At the r2SCAN level, Si on Hf's site next to Si on Hf's site in HfO2 (space group Pca21) (charge -2, C1 symmetry, local vibrational mode: the 5th highest of 7) (remark: may lie within the host's longitudinal optical band) shows a mode KE fraction on one nearby O of 0.32, a squared amplitude of the normalised mass-weighted eigenvector on one O atom at a distance of 1.69 Å from the defect Si of 0.12, a squared amplitude of the normalised mass-weighted eigenvector on one O atom at a distance of 1.67 Å from the defect Si of 0.08, a fraction of the mode's kinetic energy on the defect Si atom that is farther from its nearest O of 0.07, a mode kinetic energy fraction on the defect Si with the shorter nearest-neighbor Si–O distance of 0.06 and a squared amplitude of the normalised mass-weighted eigenvector on one O atom at a distance of 1.68 Å from the defect Si of 0.05. According to r2SCAN, a nearest-neighbor B$_\text{Ga}$–Mn$_\text{Ga}$ pair in wurtzite gallium mononitride (charge +2, Cs symmetry, local vibrational mode: the highest of 8 found about its light atoms) has a fractional contribution of the defect's boron atom to the kinetic energy of the mode of 0.67, a kinetic energy distribution (KED) fraction for the most strongly contributing of 3 N atoms located 1.53 Å from the defect B of 0.15, a kinetic energy distribution (KED) fraction for the 2nd most contributing of 3 N atoms located 1.53 Å from the defect B of 0.11, a fraction of the mode's kinetic energy on an N atom 1.53 Å from the defect's B (3rd largest fraction among 3 such atoms) of 0.02 and an inclination to the c axis of the motion of the boron atom in the defect of 84 °. At the r2SCAN level, a nearest-neighbor Cl$_\text{Se}$–O$_\text{Se}$ pair in 2H-tungsten(IV) selenide (space group P6$_3$/mmc) (2H polytype, at the measured lattice, charge +1, C3v symmetry, local vibrational mode: the 4th highest of 4, mostly of atoms other than the defect's O and Cl, in a phonon gap) shows a largest single-atom fractional contribution to the mode kinetic energy among the 3 W neighbors 2.06 Å away from the O of the defect of 0.23, a 2nd largest fractional contribution to the mode kinetic energy among the 3 W neighbours 2.06 Å away from the O of the defect of 0.22 and a fraction of the mode's kinetic energy on a W atom 2.06 Å from the defect's O atom (3rd largest fraction among 3 such atoms) of 0.20. At the r2SCAN level, a nearest-neighbor N$_\text{O}$–Na$_\text{Zn}$ pair in wurtzite zinc monoxide (space group P6$_3$mc) (charge +4, C1 symmetry, local vibrational mode: the 2nd highest of 5 found about its light atoms, mainly a stretch of O-N) (remark: further local modes may be missing) shows a fractional contribution of the defect's nitrogen atom to the kinetic energy of the mode of 0.63, a squared amplitude of the normalised mass-weighted eigenvector on one O atom at a distance of 1.27 Å from the defect N of 0.35, a squared amplitude of the normalised mass-weighted eigenvector on one O atom at a distance of 1.25 Å from the defect N of 0.02 and an inclination to the c axis of the motion of the nitrogen atom in the defect of 84 °. At the r2SCAN level, B on Al's site next to Y on Al's site in wurtzite AlN (space group P63mc) (charge -1, Cs symmetry, local vibrational mode: the 3rd highest of 3, mostly of atoms other than the defect's B, in a phonon gap) shows a fraction of the mode's kinetic energy on an N atom 1.60 Å from the defect's B (larger fraction of 2 such atoms) of 0.25, a squared amplitude of the normalised mass-weighted eigenvector on one N atom at a distance of 1.52 Å from the defect B of 0.17, a squared amplitude of the normalised mass-weighted eigenvector on one Al atom at a distance of 2.39 Å from the defect B of 0.08, a mode KE fraction on one nearby N of 0.07, a fractional contribution of the defect's boron atom to the kinetic energy of the mode of 0.06 and a mode kinetic energy fraction on N at 1.60 Å from the defect B atom (lower value of 2 such neighbors) of 0.03. According to r2SCAN, a nearest-neighbor Li$_\text{Zn}$–Va$_\text{Zn}$ pair in sphalerite zinc monoselenide (charge -1, Cs symmetry, local vibrational mode: the 2nd highest of 2) has a fractional contribution of the defect's lithium atom to the kinetic energy of the mode of 0.93, a mode KE fraction on one Se (2.51 Å from defect Li) of 0.03 and an angle between ⟨100⟩ and the displacement of the defect Li atom of 24 °. At the r2SCAN level, a nearest-neighbor Se$_\text{S}$–H$_\text{i}$ pair in molybdenite (molybdenum(IV) sulfide) (space group P6$_3$/mmc) (2H polytype, at the measured lattice, charge 0, C1 symmetry, local vibrational mode: the 3rd highest of 3, a bend or wag of H across its bond to S) shows a fractional contribution of the defect's hydrogen atom to the kinetic energy of the mode of 0.95 and an inclination to the c axis of the motion of the hydrogen atom in the defect of 86 °. At the r2SCAN level, N on O's site in cubic Sc2O3 (space group Ia-3) (charge +4, C1 symmetry, local vibrational mode: the 2nd highest of 2, an asymmetric O-N-O stretch) shows a fractional contribution of the defect's nitrogen atom to the kinetic energy of the mode of 0.59, a squared amplitude of the normalised mass-weighted eigenvector on one O atom at a distance of 1.37 Å from the defect N of 0.23, a squared amplitude of the normalised mass-weighted eigenvector on one O atom at a distance of 1.36 Å from the defect N of 0.14 and an angle between ⟨110⟩ and the displacement of the defect N atom of 7 °. According to r2SCAN, a nearest-neighbor C$_\text{Ge}$–Si$_\text{Ge}$ pair in α-germanium (at the measured lattice, charge 0, C3v symmetry, local vibrational mode: the highest of 4, mainly a stretch of Si-C) has a fractional contribution of the defect's carbon atom to the kinetic energy of the mode of 0.84, a fractional contribution of the defect's silicon atom to the kinetic energy of the mode of 0.15 and an angle between ⟨111⟩ and the displacement of the defect C atom of 0 °. According to r2SCAN, C on La's site in hexagonal La2O3 (space group P-3m1) (charge +1, at a 4-fold site of O, 4-fold site of O and a 4-fold site of O, C1 symmetry, local vibrational mode: the 5th highest of 6, mostly of atoms other than the defect's C) (remark: the structure may be metastable in r2SCAN) has a fraction of the mode's kinetic energy on an O atom 1.30 Å from the defect's C (larger fraction of 2 such atoms) of 0.36, a mode kinetic energy fraction on O at 1.30 Å from the defect C atom (lower value of 2 such neighbors) of 0.32, a squared amplitude of the normalised mass-weighted eigenvector on one O atom at a distance of 1.31 Å from the defect C of 0.25 and a fractional contribution of the defect's carbon atom to the kinetic energy of the mode of 0.07. At the r2SCAN level, Ge on Y's site next to N on O's site in cubic Y2O3 (space group Ia-3) (charge -2, C1 symmetry, local vibrational mode: the only one, mainly a stretch of Ge-N) shows a fractional contribution of the defect's nitrogen atom to the kinetic energy of the mode of 0.80, a mode KE fraction on one Ge (1.85 Å from defect N) of 0.07 and an angle between ⟨110⟩ and the displacement of the defect N atom of 9 °. At the r2SCAN level, a nearest-neighbor Be$_\text{In}$–P$_\text{In}$ pair in zinc blende indium monophosphide (charge +1, Cs symmetry, local vibrational mode: the 3rd highest of 14 found about its light atoms) (remark: further local modes may be missing; the cell may be too small) shows a mode KE fraction on one P (2.29 Å from defect Be) of 0.03 and an angle between ⟨110⟩ and the displacement of the defect P atom of 15 °. At the r2SCAN level, Si on Ga's site next to Zn on Ga's site in beta-Ga2O3 (space group C2/m) (charge 0, at a 4-fold site of Ga, C1 symmetry, local vibrational mode: the highest of 4, mainly a stretch of O-Si) shows a squared amplitude of the normalised mass-weighted eigenvector on one O atom at a distance of 1.62 Å from the defect Si of 0.56 and a fractional contribution of the defect's silicon atom to the kinetic energy of the mode of 0.38. According to r2SCAN, a nearest-neighbor Ge$_\text{C}$–C$_\text{i}$ pair in diamond (carbon) (charge +1, C1 but nearly Cs symmetry, local vibrational mode: the 2nd highest of 3 found about its light atoms) has a fractional contribution of the defect's carbon atom to the kinetic energy of the mode of 0.47, an E$_{kin}$(atom)/E$_{kin}$(mode) for one C at 1.35 Å from the defect C of 0.29, an E$_{kin}$(atom)/E$_{kin}$(mode) for one C at 1.39 Å from the defect C of 0.14, an E$_{kin}$(atom)/E$_{kin}$(mode) for one C at 1.30 Å from the defect C of 0.07 and an angle between ⟨111⟩ and the displacement of the defect C atom of 15 °. According to r2SCAN, a nearest-neighbor Mo$_\text{W}$–H$_\text{i}$ pair in 2H-tungsten(IV) sulfide (2H polytype, at the measured lattice, charge 0, Cs symmetry, local vibrational mode: the 3rd highest of 4, a bend or wag of H across its bond to S) has a fractional contribution of the defect's hydrogen atom to the kinetic energy of the mode of 0.97 and an inclination to the c axis of the motion of the hydrogen atom in the defect of 88 °. According to r2SCAN, a nearest-neighbor C$_\text{O}$–Ti$_\text{In}$ pair in bixbyite indium sesquioxide (space group Ia$\bar{3}$) (charge +1, C1 symmetry, local vibrational mode: the highest of 2) has a fractional contribution of the defect's carbon atom to the kinetic energy of the mode of 0.74, a squared amplitude of the normalised mass-weighted eigenvector on one O atom at a distance of 1.51 Å from the defect C of 0.14, a mode KE fraction on one Ti (1.94 Å from defect C) of 0.07 and an angle between ⟨111⟩ and the displacement of the defect C atom of 11 °. According to r2SCAN, a nearest-neighbor B$_\text{Ga}$–O$_\text{As}$ pair in cubic gallium monoarsenide (charge -1, Cs symmetry, local vibrational mode: the highest of 4, mainly a stretch of O-B) has a fractional contribution of the defect's boron atom to the kinetic energy of the mode of 0.60, a fractional contribution of the defect's oxygen atom to the kinetic energy of the mode of 0.40 and an angle between ⟨111⟩ and the displacement of the defect B atom of 5 °. According to r2SCAN, a nearest-neighbor B$_\text{Mg}$–B$_\text{Mg}$ pair in B1 magnesium monoxide (charge +2, Ci symmetry, local vibrational mode: the 3rd highest of 8, shared by the defect's B and B) has an E$_{kin}$(atom)/E$_{kin}$(mode) for the other of the two B atoms in the defect of 0.38, a fraction of the mode's kinetic energy on one of the two B atoms of the defect of 0.36, a fraction of the mode's kinetic energy on an O atom 1.41 Å from the defect's B (larger fraction of 2 such atoms) of 0.06, a mode kinetic energy fraction on O at 1.41 Å from the defect B atom (lower value of 2 such neighbors) of 0.06, a fraction of the mode's kinetic energy on an O atom 1.42 Å from the defect's B (larger fraction of 2 such atoms) of 0.05 and a mode kinetic energy fraction on O at 1.42 Å from the defect B atom (lower value of 2 such neighbors) of 0.05. According to r2SCAN, a nearest-neighbor Si$_\text{C}$–Va$_\text{C}$ pair in 4H-carborundum (4H polytype, charge +1, C1 symmetry, local vibrational mode: the 2nd highest of 2, in a phonon gap) has a fractional contribution of the defect's silicon atom to the kinetic energy of the mode of 0.44, a fraction of the mode's kinetic energy on one Si atom 2.16 Å from the defect Si (larger fraction of 2 such atoms) of 0.21, an E$_{kin}$(atom)/E$_{kin}$(mode) for one Si at 2.20 Å from the defect Si of 0.12, a kinetic energy distribution (KED) fraction of the mode for Si at 2.16 Å from the defect Si (lower-share atom of 2) of 0.10 and an inclination to the c axis of the motion of the silicon atom in the defect of 67 °. According to r2SCAN, the C$_\text{As}$ defect in c-boron monoarsenide (charge -1, Td symmetry, local vibrational mode: the 3rd highest of 4, mostly of atoms other than the defect's C, degenerate, in a phonon gap) has a largest single-atom fractional contribution to the mode kinetic energy among the 4 B neighbors 1.73 Å away from the C of the defect of 0.32, a 2nd largest fractional contribution to the mode kinetic energy among the 4 B neighbours 1.73 Å away from the C of the defect of 0.27, a fraction of the mode's kinetic energy on a B atom 1.73 Å from the defect's C atom (3rd largest fraction among 4 such atoms) of 0.25 and a squared amplitude of the normalized mass-weighted eigenvector on a B atom 1.73 Å from the defect C, 4th largest of 4 such values of 0.02. According to r2SCAN, a nearest-neighbor N$_\text{O}$–P$_\text{Si}$ pair in hafnon (hafnium(IV) silicate) (charge 0, Cs symmetry, local vibrational mode: the highest of 2, mainly a stretch of P-N) has a fractional contribution of the defect's nitrogen atom to the kinetic energy of the mode of 0.67, a fractional contribution of the defect's phosphorus atom to the kinetic energy of the mode of 0.22 and an inclination to the c axis of the motion of the nitrogen atom in the defect of 55 °. According to r2SCAN, a nearest-neighbor C$_\text{O}$–Ti$_\text{Hf}$ pair in ordered Hf$_{0.5}$Zr$_{0.5}$O$_2$ (space group Pc) (polar orthorhombic phase, Hf and Zr in alternate (001) planes, charge -2, at a 4-fold site of O, C1 symmetry, local vibrational mode: the only one, mainly a stretch of Ti-C) has a fractional contribution of the defect's carbon atom to the kinetic energy of the mode of 0.79, a mode KE fraction on one Ti (1.88 Å from defect C) of 0.07 and a squared amplitude of the normalised mass-weighted eigenvector on one O atom at a distance of 2.67 Å from the defect C of 0.03. According to r2SCAN, a nearest-neighbor Si$_\text{Ge}$–Y$_\text{Ge}$ pair in quartz-type germanium oxide (charge -1, C1 symmetry, local vibrational mode: the 7th highest of 7, in a phonon gap) (remark: the structure may be metastable in r2SCAN) has a mode KE fraction on one nearby Y of 0.03 and a normalised kinetic energy distribution (KED) weight of the Ge atom contributing less to the mode out of 2 nearby of 0.03. At the r2SCAN level, a nearest-neighbor Ga$_\text{Al}$–N$_\text{O}$ pair in alpha-aluminium oxide (charge +4, C1 symmetry, local vibrational mode: the 2nd highest of 2, an asymmetric O-N-O stretch) shows a fractional contribution of the defect's nitrogen atom to the kinetic energy of the mode of 0.46, a squared amplitude of the normalised mass-weighted eigenvector on one O atom at a distance of 1.39 Å from the defect N of 0.23, a squared amplitude of the normalised mass-weighted eigenvector on one O atom at a distance of 1.37 Å from the defect N of 0.06, a squared amplitude of the normalised mass-weighted eigenvector on one Al atom at a distance of 2.23 Å from the defect N of 0.02 and an inclination to the c axis of the motion of the nitrogen atom in the defect of 67 °. At the r2SCAN level, a nearest-neighbor P$_\text{Si}$–P$_\text{Si}$ pair in sinoite (disilicon dinitride oxide) (charge 0, C1 symmetry, local vibrational mode: the highest of 2, mainly a stretch of N-P) shows a squared amplitude of the normalised mass-weighted eigenvector on one N atom at a distance of 1.53 Å from the defect P of 0.73 and a fractional contribution of the defect's phosphorus atom to the kinetic energy of the mode of 0.18. At the r2SCAN level, a nearest-neighbor Mg$_\text{Al}$–N$_\text{O}$ pair in rhombohedral lanthanum aluminum oxide (space group R$\bar{3}$c) (charge +4, C1 symmetry, local vibrational mode: the 4th highest of 4 found about its light atoms, mostly of atoms other than the defect's N and Mg) (remark: may lie within the host's longitudinal optical band) shows a squared amplitude of the normalised mass-weighted eigenvector on one O atom at a distance of 1.89 Å from the defect Mg of 0.55, a modal KE fraction (nearby O, higher value of 2) of 0.08, a normalised kinetic energy distribution (KED) weight of the O atom contributing less to the mode out of 2 nearby of 0.08, a fractional contribution of the defect's magnesium atom to the kinetic energy of the mode of 0.05 and a squared amplitude of the normalised mass-weighted eigenvector on one O atom at a distance of 1.90 Å from the defect Mg of 0.03. According to r2SCAN, the Si$_\text{Sn}$ defect in cassiterite (tin(IV) oxide) (charge 0, D2h symmetry, local vibrational mode: the 2nd highest of 3, mostly of atoms other than the defect's Si, in a phonon gap) (remark: may lie within the host's longitudinal optical band) has a kinetic energy distribution (KED) fraction for the most strongly contributing of 4 O atoms located 1.85 Å from the defect Si of 0.20, a kinetic energy distribution (KED) fraction for the 2nd most contributing of 4 O atoms located 1.85 Å from the defect Si of 0.20, a fraction of the mode's kinetic energy on an O atom 1.85 Å from the defect's Si (3rd largest fraction among 4 such atoms) of 0.18, a 4th largest fractional contribution to the kinetic energy of the mode among the 4 oxygen atoms 1.85 Å from the defect's silicon atom of 0.18 and a mode KE fraction on one nearby O of 0.08. At the r2SCAN level, a nearest-neighbor B$_\text{Ge}$–Va$_\text{Si}$ pair in zinc blende Si$_{0.5}$Ge$_{0.5}$ (an ordered alloy, charge -1, C3v symmetry, local vibrational mode: the 3rd highest of 3, 2-fold degenerate, in a phonon gap) (remark: the ground state's spin is unsure; another spin is lower in r2SCAN) shows a fractional contribution of a nearby germanium atom to the kinetic energy of the mode (3rd highest of 6 such contributions) of 0.04, a normalized kinetic energy distribution (KED) weight of the Ge atom contributing 4th most to the mode out of 6 nearby of 0.03, a normalized kinetic energy distribution (KED) weight of the Ge atom contributing 5th most to the mode out of 6 nearby of 0.03 and a normalized kinetic energy distribution (KED) weight of the Ge atom contributing 6th most to the mode out of 6 nearby of 0.03. At the r2SCAN level, a nearest-neighbor Va$_\text{Te}$–H$_\text{i}$ pair in cubic zinc telluride (charge +1, C2v symmetry, local vibrational mode: the 3rd highest of 4 found about its light atoms, a bend or wag of H across its bonds to Zn and Zn) shows a fractional contribution of the defect's hydrogen atom to the kinetic energy of the mode of 0.99 and an angle between ⟨110⟩ and the displacement of the defect H atom of 0 °.